Simulation summary

[DFT-r2SCAN] Au2PdGa in #123, 197Au Mössbauer effect: quadrupole splitting (Au) = -1.62 mm/s, field gradient Vzz (Au) = -15.3 ×10²¹ V/m², field gradient's asymmetry (Au) = 0.05
[DFT-r2SCAN] Au2InAl3 in #115, 197Au Mössbauer effect: quadrupole splitting (Au) = 0.25 mm/s, field gradient Vzz (Au) = 2.05 ×10²¹ V/m², field gradient's asymmetry (Au) = 0.92
[DFT-r2SCAN] TaIrAl in #107, 193Ir Mössbauer effect: quadrupole splitting (Ir) = 0.36 mm/s, field gradient Vzz (Ir) = 2.30 ×10²¹ V/m², field gradient's asymmetry (Ir) = 0.00
[DFT-r2SCAN] Ca3IrZn3 in C2/m, 193Ir Mössbauer spectrum: quadrupole splitting (Ir) = -1.68 mm/s, field gradient Vzz (Ir) = -10.9 ×10²¹ V/m², field gradient's asymmetry (Ir) = 0.00
[DFT-r2SCAN] Ti3RuIr2 in #123, 193Ir Mössbauer effect: quadrupole splitting (Ir) = -0.18 mm/s, field gradient Vzz (Ir) = -1.18 ×10²¹ V/m², field gradient's asymmetry (Ir) = 0.00
[DFT-r2SCAN] Ba2IrAuGe in P4/nmm, 197Au Mössbauer spectrum: quadrupole splitting (Au) = -2.60 mm/s, field gradient Vzz (Au) = -24.5 ×10²¹ V/m², field gradient's asymmetry (Au) = 0.00
[DFT-r2SCAN] Mg2IrSn2 in #12, 193Ir Mössbauer effect: quadrupole splitting (Ir) = -1.93 mm/s, field gradient Vzz (Ir) = -11.9 ×10²¹ V/m², field gradient's asymmetry (Ir) = 0.59
[DFT-r2SCAN] La2Ni3IrGe4 in #99, 193Ir Mössbauer effect: quadrupole splitting (Ir) = -0.80 mm/s, field gradient Vzz (Ir) = -5.20 ×10²¹ V/m², field gradient's asymmetry (Ir) = 0.00
[DFT-r2SCAN] Ag4Au2In3 in P-1, 197Au Mössbauer spectrum: quadrupole splitting (Au) = -0.45 mm/s, field gradient Vzz (Au) = -4.16 ×10²¹ V/m², field gradient's asymmetry (Au) = 0.34
[DFT-r2SCAN] La6Au2S in #14, 197Au Mössbauer effect: quadrupole splitting (Au) = 2.62 mm/s, field gradient Vzz (Au) = 23.9 ×10²¹ V/m², field gradient's asymmetry (Au) = 0.45
[DFT-r2SCAN] ZrRh2Au in #123, 197Au Mössbauer effect: quadrupole splitting (Au) = -0.88 mm/s, field gradient Vzz (Au) = -8.25 ×10²¹ V/m², field gradient's asymmetry (Au) = 0.00
[DFT-r2SCAN] Mg6IrAg5 in #71, 193Ir Mössbauer effect: quadrupole splitting (Ir) = 0.42 mm/s, field gradient Vzz (Ir) = 2.66 ×10²¹ V/m², field gradient's asymmetry (Ir) = 0.30